Computed values

ordered Mg0.5Zn0.5Se (space group P-4m2), Bi_{Se} center, alloy with an ordered atomic arrangement; r²SCAN+rVV10 with HSE06 band edges (remark: this method missed its lab check on levels); zero phonon line (hole capture at charge -1) 1.83 eV; relaxation energy (hole capture at charge -1) 0.44 eV; mean phonon energy (hole capture at charge -1) 27 meV; lower bound on the Huang Rhys factor (hole capture at charge -1) 16.3; classical barrier to nonradiative capture (hole capture at charge -1) 1.09 eV; emission width at 300 K (hole capture at charge -1) 0.37 eV
ordered PbZr0.5Ti0.5O3 (space group R3m), Rh_{Ti} center; r²SCAN with HSE06 band edges; zero phonon line (electron capture at charge 0) 2.62 eV; relaxation energy (electron capture at charge 0) 0.60 eV; mean phonon energy (electron capture at charge 0) 72 meV; lower bound on the Huang Rhys factor (electron capture at charge 0) 8.3; classical barrier to nonradiative capture (electron capture at charge 0) 1.72 eV; emission width at 300 K (electron capture at charge 0) 0.52 eV
ordered Ga0.75Al0.25P (space group P-43m), substitutional Bi impurity at the Al site, an ordered alloy; r²SCAN with HSE06 band edges; zero phonon line (hole capture at charge 0) 1.20 eV; relaxation energy (hole capture at charge 0) 0.12 eV; emission width at 300 K (hole capture at charge 0) 0.19 eV
wurtzite cadmium selenide (space group P6_3mc), Re_{Cd} center; DD-RSH-CAM; zero phonon line (hole capture at charge 0) 1.25 eV; relaxation energy (hole capture at charge 0) 0.49 eV; mean phonon energy (hole capture at charge 0) 19 meV; lower bound on the Huang Rhys factor (hole capture at charge 0) 26.3; classical barrier to nonradiative capture (hole capture at charge 0) 0.29 eV; emission peak if radiative (hole capture at charge 0) 0.75 eV
cristobalite-like germanium diselenide (space group I-42d), Pt_{Ge} center; DFT-HSE06 (remark: a lower state may be missing); zero phonon line (electron capture at charge 0) 1.45 eV; relaxation energy (electron capture at charge 0) 0.26 eV; mean phonon energy (electron capture at charge 0) 23 meV; lower bound on the Huang Rhys factor (electron capture at charge 0) 11.4; classical barrier to nonradiative capture (electron capture at charge 0) 1.36 eV; emission peak if radiative (electron capture at charge 0) 1.19 eV
AlSb (aluminum antimonide), Se_{Sb} center; DFT-HSE06 (remark: this method missed its lab check on levels); zero phonon line (hole capture at charge 0) 1.56 eV; relaxation energy (hole capture at charge 0) 0.10 eV; emission peak if radiative (hole capture at charge 0) 1.46 eV; emission width at 300 K (hole capture at charge 0) 0.17 eV
ordered In0.25Al0.75As (space group P-43m), B_{i} center, alloy with an ordered atomic arrangement; r²SCAN with HSE06 band edges (remark: a lower state may be missing; a charge may not be stable); zero phonon line (hole capture at charge 0) 1.43 eV; relaxation energy (hole capture at charge 0) 0.15 eV; mean phonon energy (hole capture at charge 0) 41 meV; lower bound on the Huang Rhys factor (hole capture at charge 0) 3.7; classical barrier to nonradiative capture (hole capture at charge 0) 2.72 eV; emission width at 300 K (hole capture at charge 0) 0.23 eV
hexagonal lanthanum oxide, Ir_{La} center; r²SCAN with HSE06 band edges; zero phonon line (hole capture at charge -1) 2.70 eV; relaxation energy (hole capture at charge -1) 0.95 eV; mean phonon energy (hole capture at charge -1) 61 meV; lower bound on the Huang Rhys factor (hole capture at charge -1) 15.7; classical barrier to nonradiative capture (hole capture at charge -1) 0.80 eV; emission width at 300 K (hole capture at charge -1) 0.62 eV
cubic scandium oxide (space group Ia-3), Pd_{Sc} center, lattice site of multiplicity 8 and Wyckoff letter a, bonded to 6 O, bond lengths averaging 2.12 Å; DD-RSH-CAM (remark: a charge may not be stable); zero phonon line (electron capture at charge 0) 4.18 eV; relaxation energy (electron capture at charge 0) 1.65 eV; mean phonon energy (electron capture at charge 0) 72 meV; lower bound on the Huang Rhys factor (electron capture at charge 0) 22.7; classical barrier to nonradiative capture (electron capture at charge 0) 0.98 eV; emission peak if radiative (electron capture at charge 0) 2.54 eV
orthorhombic antimony selenide, K_{Sb} center, 4c Wyckoff site, 6 Se neighbors, mean distance 2.95 Å; r²SCAN+rVV10 with HSE06 band edges; zero phonon line (electron capture at charge 0) 0.75 eV
Mg3CdTe4 (space group P-43m), interstitial Co, an ordered alloy; DFT-HSE06 (remark: a lower state may be missing; this method missed its lab check on levels); zero phonon line (electron capture at charge +2) 2.05 eV; relaxation energy (electron capture at charge +2) 0.31 eV; mean phonon energy (electron capture at charge +2) 22 meV; lower bound on the Huang Rhys factor (electron capture at charge +2) 14.2; classical barrier to nonradiative capture (electron capture at charge +2) 2.42 eV; emission peak if radiative (electron capture at charge +2) 1.74 eV
2H-molybdenum diselenide (space group P6_3/mmc), Mn_{i} center; r²SCAN+rVV10 with HSE06 band edges (remark: a lower state may be missing); zero phonon line (hole capture at charge +1) 0.94 eV; relaxation energy (hole capture at charge +1) 0.03 eV; emission width at 300 K (hole capture at charge +1) 0.10 eV
α-tellurium dioxide (space group P4_12_12), Ba_{Te} center; r²SCAN with HSE06 band edges; zero phonon line (electron capture at charge 0) 2.58 eV; relaxation energy (electron capture at charge 0) 1.42 eV; mean phonon energy (electron capture at charge 0) 60 meV; lower bound on the Huang Rhys factor (electron capture at charge 0) 23.5; classical barrier to nonradiative capture (electron capture at charge 0) 0.24 eV; emission width at 300 K (electron capture at charge 0) 0.76 eV
cubic BAs (space group F-43m), interstitial Au; r²SCAN with HSE06 band edges (remark: a lower state may be missing; a charge may not be stable); zero phonon line (hole capture at charge 0) 1.33 eV
GaAlSb2 (space group P-4m2), P on Al's site, an ordered alloy; r²SCAN+rVV10 with HSE06 band edges; zero phonon line (hole capture at charge 0) 0.72 eV; relaxation energy (hole capture at charge 0) 0.08 eV; emission width at 300 K (hole capture at charge 0) 0.15 eV
B-Nb2O5 (space group C2/c), interstitial Ni; DD-RSH-CAM (remark: a lower state may be missing; this method missed its lab check on levels); zero phonon line (electron capture at charge +3) 3.77 eV; relaxation energy (electron capture at charge +3) 0.94 eV; mean phonon energy (electron capture at charge +3) 80 meV; lower bound on the Huang Rhys factor (electron capture at charge +3) 11.8; classical barrier to nonradiative capture (electron capture at charge +3) 2.12 eV; emission peak if radiative (electron capture at charge +3) 2.83 eV
ordered AlSb0.75As0.25 (space group P-43m), Cu_{Al} center, alloy with an ordered atomic arrangement; DD-RSH-CAM (remark: this method missed its lab check on levels); zero phonon line (electron capture at charge -1) 0.63 eV; relaxation energy (electron capture at charge -1) 0.15 eV; mean phonon energy (electron capture at charge -1) 28 meV; lower bound on the Huang Rhys factor (electron capture at charge -1) 5.4; classical barrier to nonradiative capture (electron capture at charge -1) 0.39 eV; emission peak if radiative (electron capture at charge -1) 0.48 eV
ordered Hf0.5Zr0.5O2 (space group Cmmm), Pd_{Hf} center; r²SCAN with HSE06 band edges (remark: a charge may not be stable); zero phonon line (electron capture at charge -1) 2.73 eV; relaxation energy (electron capture at charge -1) 1.26 eV; mean phonon energy (electron capture at charge -1) 71 meV; lower bound on the Huang Rhys factor (electron capture at charge -1) 17.6; classical barrier to nonradiative capture (electron capture at charge -1) 0.43 eV; emission width at 300 K (electron capture at charge -1) 0.75 eV
orthorhombic yttrium fluoride, Ca_{Y} center; r²SCAN with HSE06 band edges + a polaron self-interaction correction (remark: this method missed its lab check on levels); zero phonon line (electron capture at charge 0) 8.07 eV; relaxation energy (electron capture at charge 0) 2.67 eV; mean phonon energy (electron capture at charge 0) 54 meV; lower bound on the Huang Rhys factor (electron capture at charge 0) 49.2; classical barrier to nonradiative capture (electron capture at charge 0) 2.74 eV; emission width at 300 K (electron capture at charge 0) 1.01 eV
tetragonal perovskite barium titanate, Ir_{Ti} center; DFT-HSE06 (remark: the perfect host is probably unstable at 0 K; a charge may not be stable); zero phonon line (electron capture at charge +1) 1.69 eV; relaxation energy (electron capture at charge +1) 0.90 eV; mean phonon energy (electron capture at charge +1) 79 meV; lower bound on the Huang Rhys factor (electron capture at charge +1) 11.3; classical barrier to nonradiative capture (electron capture at charge +1) 0.18 eV; emission peak if radiative (electron capture at charge +1) 0.80 eV
MgZn7Se8 (space group F-43m), Fe on Zn's site, an ordered alloy, on the 24g site with 4 Se neighbours at a mean 2.46 Å; DD-RSH-CAM (remark: this method missed its lab check on levels); zero phonon line (electron capture at charge +1) 2.55 eV; relaxation energy (electron capture at charge +1) 0.31 eV; mean phonon energy (electron capture at charge +1) 28 meV; lower bound on the Huang Rhys factor (electron capture at charge +1) 11.2; classical barrier to nonradiative capture (electron capture at charge +1) 3.97 eV; emission peak if radiative (electron capture at charge +1) 2.24 eV
stibnite antimony trisulfide, Zr_{Sb} center, 4c Wyckoff site, 5 S neighbors, mean distance 2.70 Å; r²SCAN+rVV10 with HSE06 band edges (remark: a lower state may be missing; this method missed its lab check on levels); zero phonon line (hole capture at charge -1) 1.27 eV
polar orthorhombic hafnium oxide (space group Pca2_1), Rh_{Hf} center; DFT-HSE06; zero phonon line (hole capture at charge -2) 3.66 eV; relaxation energy (hole capture at charge -2) 1.38 eV; mean phonon energy (hole capture at charge -2) 53 meV; lower bound on the Huang Rhys factor (hole capture at charge -2) 26.0; classical barrier to nonradiative capture (hole capture at charge -2) 0.95 eV; emission peak if radiative (hole capture at charge -2) 2.29 eV
ordered In0.5Al0.5P (space group P-4m2), Fe_{Al} center; r²SCAN with HSE06 band edges (remark: this method missed its lab check on levels); zero phonon line (electron capture at charge 0) 1.15 eV; relaxation energy (electron capture at charge 0) 0.14 eV; mean phonon energy (electron capture at charge 0) 35 meV; lower bound on the Huang Rhys factor (electron capture at charge 0) 4.1; classical barrier to nonradiative capture (electron capture at charge 0) 1.77 eV; emission width at 300 K (electron capture at charge 0) 0.22 eV